First-principles data

compound & case & method & remark & result \\
\hline
beta-N4Si3 & carbon at the silicon position, charge 0, Cs symmetry, local vibrational mode: the 2nd highest of 3, in a phonon gap & RPBE at r2SCAN's lattice & its lab check passed, but had no case like this; may lie within the host's longitudinal optical band & harmonic vibrational frequency 763 1/cm \\
borophosphosilicate glass with three B and two P to 14 Si (modelled as Si28B6P4O75) & one N2 molecule & PBE0-D3(BJ) on r2SCAN+rVV10 geometries & not checked against measurements; the glass is a bond-switching model & incorporation energy at the lowest-energy site (relative to the isolated gas species, negative if bound, median of 5 supercells) -0.21 eV \\